Calculated properties

HgCu2GeS3Se in Cm, no. 8, (0 1 0)-oriented surface, 11.7 Å thick film | TM | electron affinity 4.78 eV
gold tin indium selenide (AuSnInSe3) in Cmcm, no. 63, (1 1 0)-oriented surface, 11.5 Å thick film | HISS+SOC | electron affinity 4.72 eV
BiSb2GaSe6 in Cm, sheet, 3 layers | DFT (LDA) (remark: doubtful) | electron affinity 5.28 eV
β-KBH4, (1 0 0)-oriented surface, 11.6 Å thick film | HISS | electron affinity 0.84 eV
yttrium indium selenide (YInSe2) in R3m, no. 160, (11-20)-oriented surface, 8.1 Å thick film | DFT (LDA) | electron affinity 3.37 eV
Hf2Pt2S3Se5, neutral S-on-Pt antisite in a sheet, 36-atom cell | DFT (LDA) (remark: doubtful) | electron affinity 5.16 eV
cadmium selenide (CdSe) in Pmmn, no. 59, (1 0 0)-oriented surface, 8.6 Å thick film | DFT (LDA) | electron affinity 4.73 eV [observed: CdSe (wurtzite, P63mc): electron affinity = 4.95 eV (300 K)]
strontium zirconium palladium telluride (SrZrPdTe3) in P21/m, no. 11, (0 1 0)-oriented surface, 4.1 Å thick film | DFT (PBEsol) | electron affinity 4.09 eV
magnesium nickel oxide (MgNiO3) in Pnma, no. 62, (0 0 1)-oriented surface, 9.7 Å thick film | hybrid DFT (HSE06) | electron affinity 5.93 eV
thallium fluoride (TlF3) in Pnma, no. 62, (1 0 0)-oriented surface, 8.8 Å thick film | HLE17 | electron affinity 8.65 eV
AgBSe2 in P-1, sheet, 1 layer | r2SCAN+rVV10 | electron affinity 3.93 eV
ordered In0.5Al0.5Bi in I-42d, no. 122, (1 1 0)-oriented surface, 9.3 Å thick film | rev-vdW-DF2 | electron affinity 4.02 eV
Cs2SeF4Cl2 in I4/m, no. 87, (1 0 1)-oriented surface, 5.8 Å thick film | DFT (LDA) | electron affinity 3.19 eV
zirconium bromide (ZrBr2) in R-3, no. 148, (10-11)-oriented surface, 14.5 Å thick film | HLE16 | electron affinity 5.90 eV
SnCu2S2Se in Cmc21, no. 36, (1 1 0)-oriented surface, 5.8 Å thick film | r2SCAN+SOC | electron affinity 4.40 eV
Ga4InNAs4 in Cm, no. 8, (0 1 0)-oriented surface, 3.9 Å thick film | hybrid DFT (HSE06) | electron affinity 3.19 eV
Ag2GeSbS4 in Pmn21, (110) surface, 10.3 Å film | HISS | electron affinity 3.25 eV
SiTe2, two-dimensional structure | mBEEF | electron affinity 3.63 eV
hafnium tungsten sulfide (HfWS4) in P21, no. 4, (1 0 0)-oriented surface, 11.3 Å thick film | WC | electron affinity 4.86 eV
ordered Mg0.2Hg0.8Te in R3m, no. 160, (0 1 0)-oriented surface, 9.2 Å thick film | AM05 | electron affinity 3.90 eV
titanium vanadium oxide (TiVO4), slab cut parallel to the (010) plane, ~8 Å thick ({100} of the parent tetragonal lattice) | DFT (r2SCAN) (remark: doubtful) | electron affinity 4.46 eV
CoS2O6F2 in P-3, sheet, 2 layers | HISS | electron affinity 2.57 eV
ordered Ga0.25Al0.75P0.5As0.5 in P3m1, no. 156, (11-20)-oriented surface, 3.9 Å thick film | DFT (PBEsol) | electron affinity 3.82 eV
MnSe2O5 in C2/c, no. 15, (0 0 1)-oriented surface, 5.1 Å thick film | DFT (PBEsol) | electron affinity 3.27 eV
wolframite-type MoZnO4, (1 1 0)-oriented surface, 7.2 Å thick film | DFT (LDA) | electron affinity 5.57 eV
barium gold nitride (Ba2AuN) in R3m, no. 160, (11-20)-oriented surface, 4.0 Å thick film | r2SCAN+D4 | electron affinity 1.48 eV
AgIn2SbTe2 in Cmc21, (110) surface, 13.7 Å film | DFT (r2SCAN) | electron affinity 3.98 eV
barium aluminum sulfide (BaAl2S4) in P4/nbm, no. 125, (1 0 0)-oriented surface, 3.8 Å thick film | DFT (r2SCAN) | electron affinity 2.57 eV
scandium telluride (ScTe4) in P4/mcc, no. 124, (1 0 1)-oriented surface, 9.7 Å thick film | HISS+SOC | electron affinity 4.79 eV
NbMnIrAl in F-43m, (110) surface, 8.6 Å film | HISS (remark: doubtful) | electron affinity 4.60 eV
TaS2H in R3m, sheet, 4 layers | SCAN (remark: doubtful) | electron affinity 4.16 eV
InGaSe3 in Cc, (010) surface, 17.9 Å film | hybrid DFT (HSE06) | electron affinity 4.45 eV